Simulation summary

The reaction Hf(MeCp)2Me(OMe) → Hf(MeCp)2(OMe)* + Me* (Hf(MeCp)2Me(OMe) = methoxo(methyl)bis(methylcyclopentadienyl)hafnium) at a full inhibitor layer of 3-hexyne (bound by hexyne → C6H9* + ½ H2; 3.4 per nm²), less one molecule per cell, on W (110), bare (supercell area of 1.48 nm²) was studied in r²SCAN+rVV10 (remark: not checked against measurements), where its reaction energy to the adsorbed products, relative to the separated reactants equals 0.54 eV.

Within optB88-vdW//rev-vdW-DF2, the reaction TaNBr4* → TaNBr3* + Br* on N-terminated ε-TaN(10-11) (remark: this method puts whole depositions too far uphill) is found to have a reaction energy with each species adsorbed separately of -1.34 eV.